DFT results

r2SCAN meta-GGA predicts that layered hexagonal (held flat) AlN with Ge on 18.8% of the cation sites and compensating vacancies on 6.25% of the cation sites (stress-free, one quasi-random Al36Ge9N48 cell) (remark: not checked against measurements) has an energy relative to the wurtzite phase of 234.7 meV per formula unit.
RPBE//rev-vdW-DF2 gives the reaction SiF* + H* → HF* + Si* on Si-terminated C49-TiSi2(021) (axes a < c < b) (remark: not checked against measurements) a reaction energy (each species adsorbed separately) of 1.57 eV.
PBEsol on rescaled r2SCAN geometries gives a free-standing 1.17 nm thick (010) film of NiSi in Pnma (7 atomic layers, with 3.5 H atoms/nm² adsorbed in an ordered layer on the top face, 300 K, current along [001]) (remark: not checked against measurements) a ballistic conductance per width of 5.46 G₀/nm, a ballistic conductance per cross-sectional area of 0.363 ×10¹⁵ S/m², a ratio to the bulk's ballistic conductance per area of 0.710, a ratio to the bulk's conductivity (at the same constant relaxation time) of 0.381 and a ratio to the clean film's ballistic conductance (along the same crystal direction) of 0.794.
HSE06 on r2SCAN geometries predicts that an H atom (neighbours Zn at 1.61 Å (which has 3 O), In at 2.17 Å (5 O); nearest O at 2.42 and 2.53 Å) at interstitial H (charge -1; as H on metal; nearest metals Zn at 1.6 Å, In at 2.2 Å, Ga at 2.2 Å, Ga at 3.3 Å and Zn at 3.6 Å) in amorphous InGaZnO_x (In/Ga/Zn molar ratio 1/2/1) (remark: such values missed their lab check, which had only other elements; a learned potential made the glass; usually not the lowest form at this charge; includes a lasting rearrangement of the glass) has a quadrupole coupling C_Q of ²H of 0.064 MHz and a field-gradient asymmetry η of 0.31.
PBEsol ΔSCF on HSE06 geometries predicts that a Si atom (bonded to 4 N at 1.67 to 1.90 Å; 3.3 Å from the defect's centre; 0.4 Å into the amorphous Si3N4 from the interface at the N face (000-1) of Al0.25Ga0.75N) at an N vacancy (charge +1; 1.4 Å into the amorphous Si3N4 from the interface at the N face (000-1) of Al0.25Ga0.75N) in a stack of slab of Al0.25Ga0.75N with Si3N4-covered polar faces (remark: atoms' shifts narrowly missed their lab check; one small model of the interface; atoms move off their sites; the frozen core made Si's shifts 12% too large in test molecules) has a core-level Si 2p binding-energy shift (relative to the mean line inside the amorphous Si3N4 without the defect) of 0.17 eV, an initial-state part of the Si 2p shift (relative to the mean line inside the amorphous Si3N4 without the defect) of 0.29 eV and a final-state (screening) part of the Si 2p shift (relative to the mean line inside the amorphous Si3N4 without the defect) of -0.12 eV.
HSE06 on r2SCAN geometries gives Pt_Si at the 60° perfect dislocation in Si in Fd-3m (Burgers vector 1/2⟨110⟩, line along ⟨110⟩, glide plane (111), core structure: glide set, with a 5/7 ring and its core atoms paired along the line, one defect per 15.4 Å of line) (remark: the same calculation in r2SCAN missed its lab check) a binding energy to the dislocation (positive if they attract, charge 0) of 1.82 eV.
LAK on r2SCAN geometries predicts that an O atom (bonded to 1 Ga and 3 Zn at 1.86 to 2.08 Å) in amorphous InGaZnO4 of low density (5.53 g/cm³) (defect-free, quenched sample 5) (remark: such values missed their lab check; a learned potential made the glass; the sign means little, as η is near 1) has a quadrupole coupling C_Q of ¹⁷O of 2.29 MHz.
DD-RSH-CAM predicts that Ir incorporated on the Si sublattice (IrSi) in β-Si3N4 (remark: the carriers may be the host's own; a charge may not be stable) has a lowest stable charge of -5 e.
RPBE on rescaled r2SCAN geometries predicts that a free-standing [110] NW (diameter 1.01 nm) of CoSi2 in Fm-3m (longitudinal transport at 300 K, one 24-atom Co8Si16 unit per period) (remark: not checked against measurements; the k-mesh may miscount a channel; run without spin, though it may be magnetic) has a ballistic conductance of 4.95 G₀, a ballistic conductance per cross-sectional area of 0.468 ×10¹⁵ S/m², a ratio to the bulk's ballistic conductance per area of 0.597 and a ratio to the bulk's conductivity (at the same constant relaxation time) of 0.271.
PBEsol ΔSCF on r2SCAN+rVV10 geometries gives a C atom (in CH3Al; bonded to 3 H and Al) of reacted AlHMe2 (split into CH3Al (on Ir), H (on Ir) and CH3 (on Ir)) on clean Ir(111) (adsorbed at a surface density of 0.98 × 10¹⁴ per cm²) (remark: its lab check passed, but had no case like this; other products may be lower) a core-level C 1s binding energy (from the Fermi level, calibrated to one measured line) of 283.34 eV.
ωB97M-V//ωB97X-D3(BJ) predicts that the reactant complex of the gas-phase reaction HfCpCl3 + SiF(OH)(OSiH3)2 → Hf(OSiF(OSiH3)2)Cl3 + CpH (singlet; second reactant: a molecular model of a silanol beside a fluoride; surface modeled: silica) (remark: not checked against measurements) has an enthalpy at 298 K relative to the separated reactants of -60.7 kJ/mol.
DFT (PBEsol) predicts that the band of the bend of OH bonded to Ga (6 modes per cell) on GaN(10-10), with one OH on each top Ga and one H on each top N (1.0 nm² cell) has a harmonic wavenumber (intensity-weighted mean) of 939 cm-1.
HSE06 hybrid DFT gives a missing O atom near the interface of SiO2 with 4H-SiC(1-100) (2-coordinated site (all Si) in amorphous SiO2, 0.3 Å away from interface 2) (remark: one site in one model; a metastable level; this method missed its lab check; includes rebonding) a vertical level above valence band of 4H-SiC (charge +1 to 0) of 1.31 eV, a relaxation energy after the vertical transition (charge +1 to 0) of 1.19 eV and a mass-weighted displacement ΔQ between the charge states (+1/0) of 2.4 amu^½ Å.
transition-state theory on optB88-vdW//r2SCAN+rVV10 gives the reaction HfCl4 → HfCl3* + Cl* at a full inhibitor layer of butanethiol (bound by BuSH + OH* → C4H9S* + H2O; 5.6 per nm²) on Cu2O(100) with 5.6 bridging OH per 100 Å² (model for the native oxide on copper) (in-plane cell area 1.43 nm², pressure of the gas 10 Pa) (remark: not checked against measurements; from a constrained structure, not a true saddle; with estimated vibrations) a log10 of the rate constant of the reaction from the adsorbed state in s⁻¹ (250 °C) of -28.3.
transition-state theory on rev-vdW-DF2//r2SCAN+rVV10 (no better than guessing on published processes) gives the initial uptake of HfCl4 after the inhibitor p-toluidine (100 Pa; a layer with a one-molecule gap in each cell wherever it stays) on W(110) (bare) against a-Si3N4 terminated by NH2 at 4.3 per nm² and NH at 4.3 per nm² (precursor partial pressure 10 Pa) (remark: this method missed its lab check on sticking probabilities; first steps on ideal surfaces, not a film's selectivity; one patch of a glass that a learned potential made; the slab has a lower form; this approach missed its lab check on selectivity; uptake on Si3N4 may be too high; uptake on W(110) may be too high) a log10 of the uptake rate on W(110) over that on Si3N4 (150 °C) of 0.0, a log10 of the uptake rate on W(110) over that on Si3N4 (250 °C) of 0.0 and a log10 of the uptake rate on W(110) over that on Si3N4 (350 °C) of 0.0.
HSE06 on r2SCAN+rVV10 geometries predicts that wurtzite ZnO with 16.7% Na and 16.7% Al on the cation sublattice (zero stress, single Zn32Na8Al8O48 SQS, homogeneous polarization switching via the nonpolar h-BN-like phase) has a calculated band gap (at the transition state) of 2.6 eV.